First-principles data

Crystal, Symmetry, Method, Calculated electronic band gap [eV]
MgHfCr4Ga2, P4/mmm, r2SCAN+rVV10, 0.61
Bi2SeS2, P-3m1, HSE06 hybrid DFT, 1.55